DFT results

| Formula | Symmetry | System | Theory | Remark | E_surf [J/m²] | measured |
|---|---|---|---|---|---|---|
| Hf3WO8 | Cmmm | (010) surface, 3.5 Å film | MACE-MPA-0 (machine-learned potential) | - | 1.32 | - |
| (11-20)-oriented SnPb2SSe2 surface | P3m1 | 6.5 Å film | PBE | - | 0.37 | - |
| HfZrTiN3 (hafnium zirconium titanium nitride) | P3m1 | (11-20) slab, 9.4 Å film | r2SCAN | - | 2.76 | - |
| Mg-In compound MgIn2 | C2/m | (010) slab, 6.5 Å film | r²SCAN+D3(BJ) | doubtful: it includes the strain energy of another functional's geometry | 0.75 | - |
| (11-20)-oriented hcp Zr surface | - | 8.0 Å film | MACE-MPA-0 (machine-learned potential) | - | 1.64 | Zr (α (hcp), P63/mmc): mean surface energy 1.9 J/m² |
| lautite (CuAsS) | - | (100) slab, 11.3 Å film | PET-OMAD-S (machine-learned potential) | - | 0.43 | - |
| (110)-oriented rock-salt TaC surface | - | 4.8 Å film | MACE-MPA-0 (machine-learned potential) | - | 2.85 | TaC (phase not stated): mean surface energy 1.29 J/m² (1373 K) |
| (100)-oriented MnP-type NiSi surface | - | 10.2 Å film | SevenNet-0 (machine-learned potential) | - | 1.68 | - |